First-principles data

Pb0.756Ca0.244Se (space group Fm-3m), random alloy
functional: r2SCAN+rVV10
volume per atom: 28.3 Å3/atom

Li2Ba2SbAs (space group P-6m2), C on Sb's site
functional: r2SCAN+rVV10 with HSE06 band edges
E(+1/0) - E<sub>VBM</sub>: 0.19 eV
E<sub>CBM</sub> - E(+1/0): 1.15 eV
E(0/−1) - E<sub>VBM</sub>: 0.68 eV
E<sub>CBM</sub> - E(0/−1): 0.66 eV

tetragonal NTiV<sub>2</sub> (space group P4/nmm, no. 129), (101) surface plane, top layer TiV, then N
functional: r2SCAN
isotropic part of the surface stress tensor (positive for tension): 1.1 N/m

vacancy-ordered double perovskite Cl<sub>6</sub>Rb<sub>2</sub>Zr, (111) surface plane, top layer RbCl<sub>3</sub>, then Zr
functional: r2SCAN+rVV10
surface energy γ: 0.15 J/m²

bixbyite In<sub>2</sub>O<sub>3</sub>, (F<sub>i</sub>–V<sub>In</sub>) defect complex
functional: r2SCAN
remark: v_In–F_i(-2) can rearrange into a lower defect; the host may rearrange around v_In–F_i(-2); v_In–F_i can rearrange into a lower defect; F_i can rearrange into a lower defect
binding energy ((V<sub>In</sub>-F<sub>i</sub>)′′ from V<sub>In</sub>′ + F<sub>i</sub>′, positive if bound): 0.43 eV

InCrTe4 (space group C2/m)
functional: r2SCAN+rVV10
calculated band gap with SOC: 0.00 eV

MgNa<sub>2</sub>O<sub>12</sub>Si<sub>5</sub> pyroxene, Mg<sub>Si</sub>, Wyckoff position 2f (0.5, 0.85, 0.25), growth conditions most favorable for the defect
functional: r2SCAN with HSE06 band edges
remark: further charges may be stable
defect formation enthalpy with the Fermi energy at midgap: -0.60 eV

triclinic AlBa<sub>2</sub>Se<sub>5</sub>Y (space group P-1, no. 2), F<sub>Se</sub>, 2i site at (0.01, 0.76, 0.51), under the growth conditions most favorable for the defect
functional: r2SCAN+rVV10 with HSE06 band edges
defect formation energy ΔH<sub>D</sub>,q (q = +1, E<sub>F</sub> = E<sub>V</sub>): -1.12 eV
defect formation energy ΔH<sub>D</sub>,q (q = 0, E<sub>F</sub> = E<sub>V</sub>): 1.36 eV
defect formation energy ΔH<sub>D</sub>,q (q = -1, E<sub>F</sub> = E<sub>V</sub>): 4.49 eV

cubic GaP, V<sub>P</sub>
functional: DD-RSH-CAM
remark: further charges may be stable
E(+1/0) - E<sub>VBM</sub>: 1.35 eV
E<sub>CBM</sub> - E(+1/0): 0.97 eV
E(0/−1) - E<sub>VBM</sub>: 1.50 eV
E<sub>CBM</sub> - E(0/−1): 0.82 eV
E(−1/−2) - E<sub>VBM</sub>: 1.80 eV
E<sub>CBM</sub> - E(−1/−2): 0.53 eV

cubic Bi<sub>4</sub>Cu<sub>3</sub>La<sub>3</sub> (space group I-43d, no. 220), V<sub>La</sub>
functional: r2SCAN+rVV10 with HSE06 band edges
number of unpaired electrons in the 0 charge state: 1
number of unpaired electrons in the -1 charge state: 0.00
number of unpaired electrons in the -2 charge state: 1
number of unpaired electrons in the -3 charge state: 0.00

rhombohedral Fe<sub>7</sub>W<sub>6</sub> (space group R-3m, no. 166), (01-12) surface plane, top layer half a plane of Fe, then W, Fe and W<sub>2</sub>Fe<sub>2</sub>
functional: r2SCAN
surface energy γ: 3.17 J/m²

wurtzite AlN, (Sc<sub>Al</sub>–S<sub>N</sub>) defect complex
functional: HSE06
spin magnetic moment in the +1 charge state: 0 μ_B
spin magnetic moment in the 0 charge state: 1 μ_B